First-principles data

The recoil ejection of MoS from the surface of initially bare Mo(100), then modified (added S: 7.6 per nm²) (kick along the outward normal to the group MoS as a whole with ligands that it shared with its neighbours, which has 9 Mo-Mo, 3 Mo-S and 4 S-Mo bonds to the surface and whose Mo lies 1.25 Å below the highest atom, 0.79 nm² cell at 0 K) was studied in r2SCAN molecular dynamics (remark: not checked against measurements), where its estimated outward kinetic energy of the ejected MoS after a recoil of 10.25 eV equals 0.55 eV and its estimated outward kinetic energy of the ejected MoS after a recoil of 13.15 eV equals 3.81 eV.